First-principles data

DFT-HSE06 run on Bi2Lu3P (P-3m1, no. 164), -2.25% biaxial strain in the (0001) plane finished: density of states within about 0.2 eV of the Fermi energy = 0.173 states/eV per atom
DFT-r2SCAN run on magnesium rhodium cobalt carbide (MgRhCo2C) (P4/mmm, no. 123), +2.25% biaxial strain in the (001) plane finished: density of states within about 0.2 eV of the Fermi energy = 0.485 states/eV per atom, spin polarization near EF = -13.38 %, maximum local spin moment = 1.383 μ_B
DFT-r2SCAN run on tantalum niobium vanadium carbide (TaNb4VC3) (Cm, no. 8) finished: density of states within about 0.2 eV of the Fermi energy = 0.375 states/eV per atom
DFT-HSE06 run on Ce2Pt4ZnPb3 (P-4m2) finished: density of states within about 0.2 eV of the Fermi energy = 0.420 states/eV per atom, spin polarization near EF = 2.62 %, maximum local spin moment = 0.992 μ_B
HISS run on MnCoPd2Ni2 intermetallic (P2/m, no. 10), -0.75% uniaxial strain along [010] (remark: doubtful: the cell isn't fully relaxed) finished: density of states within about 0.2 eV of the Fermi energy = 0.302 states/eV per atom, spin polarization near EF = -37.88 %, maximum local spin moment = 4.261 μ_B, E_strain = -1.992 meV atom⁻¹, uniaxial normal stress (compression negative) = -1.027 GPa
DFT-r2SCAN run on NiAg6 intermetallic (I4/mmm, no. 139) (remark: doubtful: the average over energy may be far from the value at the Fermi level itself, and can even change the other way) finished: density of states within about 0.2 eV of the Fermi energy = 0.399 states/eV per atom
MS-PBEl run on Cr3Si-type PtV3, +1% biaxial strain in the (001) plane finished: density of states within about 0.2 eV of the Fermi energy = 1.366 states/eV per atom
DFT-r2SCAN run on ErZrCo2 (Fm-3m), +3% biaxial strain in the (110) plane (remark: doubtful: the run may have ended in a false, metastable or unconverged electronic or spin state) finished: density of states within about 0.2 eV of the Fermi energy = 0.442 states/eV per atom, ⟨vF⟩ = 5.200 10⁵ m/s, spin polarization near EF = 32.16 %, maximum local spin moment = 2.706 μ_B
DFT (LDA) run on rhenium ruthenium antimonide (ReRu2Sb) (Fm-3m, no. 225), on the lattice of MnRu2Sb finished: density of states within about 0.2 eV of the Fermi energy = 2.014 states/eV per atom, ⟨vF⟩ = 2.244 10⁵ m/s, spin polarization near EF = -0.84 %, maximum local spin moment = 0.125 μ_B
DFT-r2SCAN run on 4H-elemental silver (P63/mmc, no. 194), -1% uniaxial strain along [0001] finished: density of states within about 0.2 eV of the Fermi energy = 0.265 states/eV per atom, ⟨vF⟩ = 14.34 10⁵ m/s
DFT-PBEsol run on Ba2NiPtRu2Ge4 (P-4m2), +2.25% biaxial strain in the (001) plane finished: density of states within about 0.2 eV of the Fermi energy = 0.502 states/eV per atom, direction-averaged in-plane stress σip (positive for tension) = 2.312 GPa
mBEEF run on Zr4CuNi intermetallic (I422, no. 97) finished: density of states within about 0.2 eV of the Fermi energy = 1.020 states/eV per atom
LDA (VWN) run on InGaSb2 (P4/mmm), +3% uniaxial strain along [110], other dimensions held finished: density of states within about 0.2 eV of the Fermi energy = 0.620 states/eV per atom, ⟨vF⟩ = 8.335 10⁵ m/s
r2SCAN+D3(BJ) run on Hf2SeTe5Zr (P3m1, no. 156) finished: density of states within about 0.2 eV of the Fermi energy = 0.177 states/eV per atom
DFT-PBEsol run on Co7Ag intermetallic (P-6m2, no. 187), +2.4% uniaxial strain along [11-20] finished: density of states within about 0.2 eV of the Fermi energy = 0.743 states/eV per atom, spin polarization near EF = -58.85 %, maximum local spin moment = 1.653 μ_B, E_strain = 4.003 meV atom⁻¹, uniaxial normal stress (compression negative) = 4.767 GPa
DFT-PBEsol run on zirconium gallium nitride (Zr3GaN) (Cmcm, no. 63), -2% uniaxial strain along [001] finished: density of states within about 0.2 eV of the Fermi energy = 0.625 states/eV per atom, E_strain = 5.183 meV atom⁻¹, uniaxial normal stress (compression negative) = -4.942 GPa
DFT-r2SCAN run on NiSi (P21/c) finished: density of states within about 0.2 eV of the Fermi energy = 0.385 states/eV per atom
BLYP run on FeIr6Cu intermetallic (P4/mmm, no. 123) finished: density of states within about 0.2 eV of the Fermi energy = 1.300 states/eV per atom, spin polarization near EF = 12.57 %, maximum local spin moment = 2.856 μ_B
DFT-PBEsol run on Ag3AsSe4 (P-43m, no. 215) (remark: doubtful) finished: density of states within about 0.2 eV of the Fermi energy = 0.478 states/eV per atom
r2SCAN-L run on Mo (Im-3m), -2.25% biaxial strain in the (111) plane finished: density of states within about 0.2 eV of the Fermi energy = 0.612 states/eV per atom, ⟨vF⟩ = 8.004 10⁵ m/s, E_strain = 21.43 meV atom⁻¹, direction-averaged in-plane stress σip (positive for tension) = -9.300 GPa
DFT-r2SCAN run on TiZn2Al5 intermetallic (C2/m, no. 12) finished: density of states within about 0.2 eV of the Fermi energy = 0.305 states/eV per atom
DFT-PBEsol run on zirconium ditelluride (R-3m, no. 166) finished: density of states within about 0.2 eV of the Fermi energy = 0.316 states/eV per atom
DFT (LDA) run on Ti2MoGe6 (C222), on the lattice of V2MoGe6 finished: density of states within about 0.2 eV of the Fermi energy = 0.315 states/eV per atom
DFT-HSE06 run on HfPdNiGa intermetallic (F-43m, no. 216) finished: density of states within about 0.2 eV of the Fermi energy = 0.458 states/eV per atom, ⟨vF⟩ = 5.132 10⁵ m/s
r2SCAN+rVV10 run on alpha-AuTi, +3% biaxial strain in the (110) plane, other dimensions held finished: density of states within about 0.2 eV of the Fermi energy = 0.533 states/eV per atom, ⟨vF⟩ = 4.060 10⁵ m/s
DFT-PBEsol run on AlSb (R-3m), at 2 GPa finished: density of states within about 0.2 eV of the Fermi energy = 0.514 states/eV per atom, ⟨vF⟩ = 13.74 10⁵ m/s
DFT (LDA) run on CoPdSi (P4/nmm) finished: density of states within about 0.2 eV of the Fermi energy = 0.727 states/eV per atom
rev-vdW-DF2 run on L12 AgCu3 (Pm-3m, no. 221) finished: density of states within about 0.2 eV of the Fermi energy = 0.308 states/eV per atom, modulus of rigidity (Hill average) = 44.48 GPa, VRH Young's modulus = 120.0 GPa, second-order elastic constant C11 = 164.6 GPa, second-order elastic constant C12 = 117.0 GPa, second-order elastic constant C44 = 67.54 GPa
HSE06+D3(BJ) run on niobium tungsten molybdenum selenide (NbWMoSe6) (Cm, no. 8), -3% biaxial strain in the (010) plane, other dimensions held finished: density of states within about 0.2 eV of the Fermi energy = 0.331 states/eV per atom
DFT-HSE06 run on La3Cu2Zn4 intermetallic (C2/m, no. 12), +1.2% shear strain between [100] and [010] finished: density of states within about 0.2 eV of the Fermi energy = 0.672 states/eV per atom, E_strain = 0.160 meV atom⁻¹, shear stress = 0.207 GPa
AM05 run on YHg2Ga2 intermetallic (I4/mmm, no. 139) finished: density of states within about 0.2 eV of the Fermi energy = 0.238 states/eV per atom
DFT-r2SCAN run on Be2PbS3 (P-3m1) finished: density of states within about 0.2 eV of the Fermi energy = 0.068 states/eV per atom